DFT results

ordered Cd0.5Hg0.5Te in P3m1, trigonal, biaxial ε_∥ = +1%, (0001) plane; LDA; strain energy E_s: 1.698 meV atom⁻¹; ⟨σ_∥⟩ (tension positive): 0.785 GPa
ordered W0.5Mo0.5SSe in P-6m2, hexagonal, biaxial ε_∥ = -1.2%, (0001) plane; GFN1-xTB (tight binding) (remark: doubtful: it relaxed to a cell whose proportions differ from the given one's by over 8%); strain energy E_s: 3.140 meV atom⁻¹; ⟨σ_∥⟩ (tension positive): -2.389 GPa
potassium fluorogermanate in P-3m1, trigonal, [0001] axis strained uniaxially by +0.75%; PBEsol; strain energy E_s: -0.072 meV atom⁻¹; stress along the uniaxial loading direction (positive for tension): 0.298 GPa
SiGe5N8 in Pm, +0.75% biaxial strain in the (001) plane; PBEsol; strain energy E_s: 1.437 meV atom⁻¹; ⟨σ_∥⟩ (tension positive): 2.681 GPa
famatinite (Cu3SbS4), biaxial ε_∥ = -3%, (100) plane; PET-OMat-S (machine-learned potential); strain energy E_s: 8.252 meV atom⁻¹; ⟨σ_∥⟩ (tension positive): -2.258 GPa
TiTa4NbC6 in P3m1, +0.8% uniaxial strain along [0001]; PET-OMat-S (machine-learned potential); strain energy E_s: 0.843 meV atom⁻¹; stress along the uniaxial loading direction (positive for tension): 2.982 GPa
ThCr2Si2-type LaPd2As2, +4.5% biaxial strain in (001), no Poisson relaxation; PET-MAD-S 1.6 (machine-learned potential); strain energy E_s: 49.79 meV atom⁻¹; ⟨σ_∥⟩ (tension positive): 8.573 GPa
Pb3S2Se in I4/mmm, tetragonal, biaxial ε_∥ = +1%, (001) plane; LDA; strain energy E_s: 2.469 meV atom⁻¹; ⟨σ_∥⟩ (tension positive): 1.529 GPa
ZrTiO4 in Cmmm, +1% biaxial strain in the (001) plane, other dimensions held; PET-OMAD-S (machine-learned potential); strain energy E_s: 3.033 meV atom⁻¹; ⟨σ_∥⟩ (tension positive): 4.146 GPa
InAl2N3 in P3m1, trigonal, biaxial ε_∥ = -1.5%, (0001) plane; PBEsol; strain energy E_s: 6.705 meV atom⁻¹; ⟨σ_∥⟩ (tension positive): -5.912 GPa
In2GaN3 in P3m1, -3% biaxial strain in the (0001) plane; GFN1-xTB (tight binding); strain energy E_s: 13.99 meV atom⁻¹; ⟨σ_∥⟩ (tension positive): -4.861 GPa
zinc metagermanate in C2/c, monoclinic, [001] axis strained uniaxially by +2.4%; PBE; strain energy E_s: 1.465 meV atom⁻¹; stress along the uniaxial loading direction (positive for tension): 1.826 GPa
ordered CdSe0.5Te0.5 in P3m1, trigonal, [1-100] axis strained uniaxially by -1%; PET-OMAD-S (machine-learned potential); strain energy E_s: 0.345 meV atom⁻¹; stress along the uniaxial loading direction (positive for tension): -0.359 GPa
yttrium monoaluminate in R-3c, rhombohedral, [0001] axis strained uniaxially by -3.6%; LDA; strain energy E_s: 15.38 meV atom⁻¹; stress along the uniaxial loading direction (positive for tension): -14.33 GPa
PbGa2O4 in Cc, monoclinic, biaxial ε_∥ = +1.5%, (001) plane; LDA; strain energy E_s: 2.965 meV atom⁻¹; ⟨σ_∥⟩ (tension positive): 2.127 GPa
Hf2S3O in P21, monoclinic, biaxial ε_∥ = -2.4%, (100) plane; PBE; strain energy E_s: 9.353 meV atom⁻¹; ⟨σ_∥⟩ (tension positive): -3.230 GPa
dipotassium tritelluride in Pnma, orthorhombic, sheared by +2.4% between the [010] and [001] axes; PET-OMat-S (machine-learned potential); strain energy E_s: 0.406 meV atom⁻¹; stress in shear: 0.132 GPa
ordered InGa0.5Al0.5O3 in P-6m2, hexagonal, uniaxially strained by +3% along [11-20], zero transverse strain; MACE-MPA-0 (machine-learned potential); strain energy E_s: 7.941 meV atom⁻¹; stress along the uniaxial loading direction (positive for tension): 7.127 GPa
silicon dioxide in P212121, orthorhombic, biaxial ε_∥ = -0.75%, (100) plane; non-SCC DFTB (tight binding); strain energy E_s: 0.346 meV atom⁻¹; ⟨σ_∥⟩ (tension positive): -0.505 GPa
ordered LiTa0.5Nb0.5O3 in R3, rhombohedral, biaxial ε_∥ = +1.5%, (0001) plane; PBE; strain energy E_s: 2.711 meV atom⁻¹; ⟨σ_∥⟩ (tension positive): 3.059 GPa
In2GaAlSe6 in R3, +0.75% uniaxial strain along [0001]; SevenNet-l3i5 (machine-learned potential); strain energy E_s: 0.299 meV atom⁻¹; stress along the uniaxial loading direction (positive for tension): 0.529 GPa
ordered In1.5Ga1.5N2As in Cm, monoclinic, biaxial ε_∥ = +3%, (001) plane; PBEsol (remark: doubtful); strain energy E_s: 11.27 meV atom⁻¹
Ca3Ag3PAs2 in P-6, hexagonal, +2.4% biaxial strain in (0001), no Poisson relaxation; PBEsol; strain energy E_s: 11.33 meV atom⁻¹; ⟨σ_∥⟩ (tension positive): 3.558 GPa
elemental selenium in P3121, trigonal, [0001] axis strained uniaxially by +1%; MACE-MPA-0+D3(BJ) (machine-learned potential) (remark: doubtful: it relaxed to a cell whose proportions differ from the given one's by over 8%); strain energy E_s: 0.267 meV atom⁻¹; stress along the uniaxial loading direction (positive for tension): 0.298 GPa
B2AsSb in R3m, rhombohedral, [0001] axis strained uniaxially by +2%; PBEsol; strain energy E_s: 5.213 meV atom⁻¹; stress along the uniaxial loading direction (positive for tension): 5.415 GPa
LiRuN in P63mc, +2.4% biaxial strain in the (0001) plane, other dimensions held; TPSS; strain energy E_s: 19.76 meV atom⁻¹; ⟨σ_∥⟩ (tension positive): 9.956 GPa
Mg2Zn3O5 in Cm, -1.5% biaxial strain in the (001) plane; PBE; strain energy E_s: 2.647 meV atom⁻¹; ⟨σ_∥⟩ (tension positive): -2.206 GPa
boron nitride, two-dimensional crystal, uniaxial strain of -1.2% parallel to the shortest primitive vector; PBE; strain energy E_s: 3.497 meV atom⁻¹; σ_2D (uniaxial, tensile positive): -3.402 N/m
alpha-manganese(II) telluride, biaxial ε_∥ = -2%, (0001) plane; SevenNet-l3i5 (machine-learned potential) (remark: doubtful: it relaxed to a cell whose proportions differ from the given one's by over 8%); strain energy E_s: 5.044 meV atom⁻¹; ⟨σ_∥⟩ (tension positive): -1.692 GPa
HfSiC2 in P3m1, trigonal, biaxial ε_∥ = -1%, (11-20) plane; PBE; strain energy E_s: 2.826 meV atom⁻¹; ⟨σ_∥⟩ (tension positive): -3.415 GPa
HfZr2CN2 in C2, monoclinic, [010] axis strained uniaxially by +2.4%; PET-OMat-S (machine-learned potential); strain energy E_s: 7.369 meV atom⁻¹; stress along the uniaxial loading direction (positive for tension): 8.065 GPa
MgZn2O3 in I-4m2, -1.2% biaxial strain in the (001) plane; revPBE; strain energy E_s: 1.205 meV atom⁻¹; ⟨σ_∥⟩ (tension positive): -1.238 GPa